Calculated properties

Task: estimate the r2SCAN ΔSCF on r2SCAN+rVV10 geometries result for a Cl atom (in Cl3Mo; bonded to Mo, and to 3 Mo of the surface) of the adsorbed product of the step MoCl4* → MoCl3* + Cl* (earlier: MoCl5 dissociates at its bond to Cl) on clean Mo(110) surface (adsorbed at an areal density of 0.89/nm²) (remark: not checked against measurements; the product may have lower forms).
Answer: chemical shift of the chlorine 2p3/2 binding energy relative to chlorine bonded to hydrogen in HCl vapour, corrected by adding the work function of the adsorbate-free surface -3.19 eV, initial-state term of ΔE_B(Cl 2p3/2) relative to Cl attached to H in HCl gas, after adding the work function Φ of the adsorbate-free surface 1.18 eV and final-state contribution to the Cl 2p3/2 core-level shift relative to Cl bonded to H in gas-phase HCl, with the work function of the adsorbate-free surface added -4.37 eV

Q: What does LAK on r2SCAN geometries give for 1.85 at.% Al-substituted Si (Fd-3m, impurity density 9.2×10²⁰ cm⁻³) (periodic charge-neutral doping, pristine r2SCAN lattice constants, SOC not included) (remark: not checked against measurements)?
A: The carrier group velocity at the Fermi surface divided by that of the pristine host band, corrected for the array's zone folding is 0.96, the Bloch spectral weight of the unfolded band at the Fermi level E_F is 83 %, the projection of the band onto Al atoms at the Fermi surface is 6.1 % and the band weight on replaced host atom (undoped, at FS) is 1.9 %.

Task: estimate the r²SCAN result for an In atom (bonded to 5 O; 3.96 Å from the defect) at an O vacancy (charge 0; the missing O was bonded to 2 In, 1 Ga and 1 Zn; nearest metals In at 2.1 Å, Zn at 2.2 Å, In at 2.3 Å, Ga at 2.4 Å and Zn at 3.3 Å) in amorphous InGaZnO4 (remark: such values missed their lab check, which had only other elements; a learned potential made the glass).
Answer: indium-115 quadrupolar coupling C_Q -185 MHz and η_Q 0.88

Task: estimate the PW6B95-D3(BJ)//ωB97X-D3(BJ) result for the reactant-side complex on the gas-phase pathway from HfI4 + SiF(OH)(OSiH3)2 to Hf(OSiF(OSiH3)2)I3 + HI (singlet; second reactant: a molecular model of a silanol beside a fluoride; surface modeled: silica) (remark: not checked against measurements).
Answer: H_rel (298 K, separated reactants as zero) -73.0 kJ/mol

Task: estimate the rev-vdW-DF2 result for Mo(CH3C(CH2)(CH3)N) adsorbed on Mo/N-terminated β-Mo2N(001).
Answer: shortest Mo(adsorbate)–Mo(surface) bond length 2.60 Å, d_min(C–Mo), adsorbate C to surface Mo 2.23 Å, d_min(N–Mo), adsorbate N to surface Mo 2.03 Å, largest C-C bond length inside the adsorbate 1.55 Å, d(Mo–N) in the adsorbate 1.89 Å and d(C–N) in the adsorbate 1.48 Å

Task: estimate the B3LYP-D4/C-PCM with no outer waters result for [Ni(C2H8N2)(OH)(H2O)3]+ in aqueous media (octahedral, triplet, ligand bound by 2 amine N; ligand, in any protonation state: ethylenediamine).
Answer: distance from the most positive H to its bonded O atom 0.971 Å, E_ZPE 527.5 kJ/mol and coordination number of the Ni center 6

Q: What does PBE0-D3(BJ)/SMD//B3LYP-D4 give for Si–O bond cleavage in the borosilicate glass cluster model SiF3–OB(OH)3⁻ by aqueous OH⁻ (extra explicit waters: 3, etchant: 1 M, mechanism: associative) (remark: this method missed its lab check; continuum solvation is poor at so high a charge)?
A: The Gibbs free energy of the reactant complex relative to the separated reactants at 25 °C is 34.4 kJ/mol, the ΔG at 25 °C from the separated reactants to the first transition state (Si–O bond formation with hydrogen transfer) is 49.7 kJ/mol, the G(first intermediate, adduct) − G(separated reactants) at 25 °C is -34.7 kJ/mol, the free energy of the second transition state (formation of the Si–O bond) relative to the isolated reactants at 25 °C is 15.7 kJ/mol, the ΔG(separated reactants → adduct Int2) at 25 °C is 6.8 kJ/mol and the G_rel of the 3rd TS (2 H transfers, T = 25 °C, separated reactants as reference) is 26.1 kJ/mol.

Q: What does scalar-relativistic Hartree-Fock give for a single gas-phase pair of neutral Ba and Pt atoms (state: lowest found, energy reference: free atoms) (remark: not checked against measurements; lacks spin-orbit coupling, which matters here)?
A: The interaction energy at a separation of 2 Å is 2.021 eV and the interaction energy at a separation of 2.2 Å is -0.107 eV.